First-principles data

We ran harmonic transition-state theory on optB88-vdW//rev-vdW-DF2 on the reaction Mo(CH2CHCH2)Cp(CO)2* + O* → MoCp(CO)2* + CH2CH(CH2)O* on Mo(321) precovered with 10.8 O per nm² (1.67 nm² cell) (remark: the same calculation in rev-vdW-DF2 missed its lab check on clean surfaces' barriers; an adsorbed state may be short-lived; it may split as it lands; the barrier may be far too high, as the path may not begin at the reactant's lowest pose; the surface itself rearranges; the program warned about an electronic state; the layer rearranges into a higher form than its reference, and a lower one may exist; the path's real top is probably higher; only an estimate, as no saddle converged; may be too fast, as any rise to the separated fragments isn't counted; further bonds break past the saddle) and found that its log10 of the forward rate constant in s⁻¹ (200 °C, per site at unit coverages) is -35.2, its log10 of the forward rate constant in s⁻¹ (300 °C, per site at unit coverages) is -27.0 and its log10 of the forward rate constant in s⁻¹ (400 °C, per site at unit coverages) is -21.2.
We ran DFT-r2SCAN on an O atom (bonded to 2 In and 2 Ga; 2.61 Å from the defect) at an O vacancy holding one H (charge -1; as H on metal; the missing O was bonded to 4 Ga; nearest metals Ga at 1.4 Å, Ga at 1.8 Å, Ga at 2.3 Å, Ga at 2.5 Å and Ga at 3.3 Å) in a-InGaO (In:Ga = 1:5) (remark: such values missed their lab check; a learned potential made the glass; it may ionize in a larger cell; metals trap two of the electrons, and in HSE06 such forms are almost never as stable as charge +1) and found that its quadrupole coupling C_Q of ¹⁷O is 2.79 MHz and its field-gradient asymmetry η is 0.27.
We ran G0W0@ωB97X-D3(BJ)//ωB97X-D3(BJ) on gaseous RuOCl3 (name: trichlorooxoruthenium) (remark: not checked against measurements) and found that its binding energy of occupied level 13 (counted from the highest, with levels of like energy grouped) is 16.2 eV, its binding energy of occupied level 14 (counted from the highest, with levels of like energy grouped) is 16.4 eV, its binding energy of occupied level 15 (counted from the highest, with levels of like energy grouped) is 16.4 eV, its binding energy of occupied level 16 (counted from the highest, with levels of like energy grouped) is 25.4 eV and its binding energy of occupied level 17 (counted from the highest, with levels of like energy grouped) is 30.3 eV.
We ran PBEsol ΔSCF on r2SCAN+rVV10 geometries on a C atom (in C4H10O3P; bonded to 2 H, C and P) of reacted BuPO3H2 (split into C4H10O3P (on Hf) and H (on O)) on non-crystalline HfO2 carrying 6.7 OH per nm² of surface (coverage 0.42 per nm²) (remark: its lab check passed, but had no case like this; one small patch, and a learned potential made the glass; other products may be lower) and found that its core-level C 1s binding energy (from the vacuum level of the adsorbate-free surface, calibrated to one measured line) is 289.49 eV.
We ran HISS on a defect pair of P on the Si site and Ge on the Si site in beta-trisilicon tetranitride (net spin 0 μB at charge -1 and 1 μB at charge -2, in a metastable form at charge -2) (remark: it has rearranged away from the named sites; one charge is never the lowest (negative U); this method missed its lab check) and found that its transition level above valence band (-1/-2) is 6.16 eV and its transition level below conduction band (-1/-2) is 0.47 eV.
When a freestanding 1.83 nm (001) film of zirconium disilicide [No. 63] (10 atomic layers, 300 K, current along [100], by projection on atomic spheres) is calculated with DFT-r2SCAN, the share of the ballistic conductance (layer 1 from the top, Zr/Si) is 11.6 %, the share of the ballistic conductance (layer 2 from the top, Zr/Si) is 11.1 %, the share of the ballistic conductance (layer 3 from the top, Zr/Si) is 9.2 %, the share of the ballistic conductance (layer 4 from the top, Zr/Si) is 9.0 % and the share of the ballistic conductance (layer 5 from the top, Zr/Si) is 9.1 %.
We ran DFT-PBEsol on Mo randomly substituted for Ir in iridium [No. 225] (2.9 per 100 lattice sites) and found that its root-mean-square displacement of the atoms from their lattice sites is 0.02 Å and its largest principal strain against the perfect crystal at equal volume (in any cell, uncertain by up to 2 points) is 0.1 %.
When the surface dissociation step CH2CN* + * → CHCN* + H* on Co/Si-terminated CoSi2(110) is calculated with RPBE//rev-vdW-DF2, the activation barrier from the adsorbed reactant is 0.81 eV.